Calculated properties

Q: What does r2SCAN+rVV10 give for Cs2SnTe3 (space group P21/c)?
A: The heat of formation is -0.87 eV/atom.